Q: What does r²SCAN give for Cl_Si at the (101) twin boundary of MnP-type NiSi (one impurity atom per 1.01 nm²) (remark: not checked against measurements)?
A: The segregation energy at the most stable site, relative to a substitutional site in bulk NiSi (negative = favorable segregation) is -0.63 eV.